## Ba<sub>2</sub>AuP (space group Fm-3m, no. 225), temperature: 600, carriers: holes, doping: 19
AMSET, without screening, in r²SCAN with spin-orbit coupling results
μ<sub>p</sub> at 600 K from AMSET: 33 cm²/Vs
thermoelectric power from AMSET for 10¹⁹ holes/cm³ at 600 K: 471 uV/K
peak thermoelectric power factor (PF) for holes calculated with AMSET at 600 K: 71.7 μW/(cm K²)

## W5Ir2B14 (space group Cmcm)
time-dependent LDA results
main EELS peak energy (TDDFT): 26.3 eV

## CoO(OH) (space group Pnma, no. 62)
the Bethe-Salpeter equation (on r²SCAN's bands) results
Bethe-Salpeter binding energy E<sub>b</sub> of the first singlet exciton: 1.153 eV
E(first bright exciton) − E(S<sub>1</sub>): 844 meV
energy difference ΔE between the first non-dark singlet state and the lowest singlet state: 65 meV
total oscillator strength of the first bright excitonic transition: 0.47 per nm³
f<sub>osc</sub> (first bright exciton, optimal polarization): 1.4 per nm³
E(S<sub>1</sub>) − E(T<sub>1</sub>): 666.9 meV

## Lu<sub>5</sub>CN<sub>4</sub>(001) surface (space group P4/nmm, no. 129)
r2SCAN results
surface energy per unit area: 1.3 J m-2

## FeF<sub>4</sub> (space group C2/c, no. 15)
r²SCAN+U results
theoretical smallest direct gap: 1.85 eV

## Cu<sub>3</sub>TaTe<sub>4</sub> (space group Pc, no. 7)
HSE06 results
theoretical energy band gap: 0.0 eV

## NaCa<sub>3</sub>Y<sub>4</sub>Ir<sub>16</sub> (space group P-43m, no. 215)
r2SCAN results
atomic volume: 18 Å³ per atom

## Zn2Ni2PdPtO8 (space group P2221)
r²SCAN+U results
atomic volume: 11 Å³ per atom

## Co<sub>3</sub>Mn<sub>7</sub>O<sub>11</sub> (space group P2<sub>1</sub>, no. 4)
r²SCAN+U results
shear modulus of elasticity: 32 GPa
elastic modulus (E): 89 GPa

## T′-La<sub>2</sub>CuO<sub>4</sub>
r²SCAN+U results
total magnetic moment per atom: 0.0 μ_B/atom

## Be19CrO20 (space group P-3m1)
r²SCAN+U results
atomic volume: 7 Å³ per atom

## Sr4Ga7Al3Ge13 (space group P-43n)
r2SCAN results
atomic volume: 23 Å³ per atom